According to r2SCAN, rhombohedral HfSrO3 (R-3c) has an energy separation ΔE to the next valence band of 0.04 eV. At the r2SCAN level, trigonal Sc2LuN3 (P-3m1) shows an energy separation ΔE to the next valence band of 0.00 eV. According to r2SCAN, monoclinic Bi2PbK2O6 (C2/m) has an energy separation ΔE to the next valence band of 0.50 eV. At the r2SCAN+rVV10 level, orthorhombic Dy2BaSe4 (Pnma) shows an energy separation ΔE to the next valence band of 0.03 eV.